Ni<sub>3</sub>Sn<sub>2</sub>Sb<sub>2</sub>(001) slab [#12], film 5.1 angstroms in thickness
functional: r²SCAN
electronic DOS in a window of about ±0.2 eV centered on the Fermi energy: 0.515 states/eV per atom

SnSe<sub>2</sub>O<sub>6</sub> [#14], N<sub>O</sub> (site 2 of 3), 8.33% N-doped
functional: GGA-PBE
M<sub>tot</sub> per cell: 1 μB
largest on-site spin moment: 0.877 μB

Li8PbO6 [R-3], neutral Li interstitial, 30-atom cell, from the pure elements
functional: MACE-MPA-0 (machine-learned potential)
remark: doubtful
E<sub>f</sub>: -0.58 eV

VRuN(100) slab [#119], film 10.1 angstroms in thickness
functional: r²SCAN
electronic DOS in a window of about ±0.2 eV centered on the Fermi energy: 0.648 states/eV per atom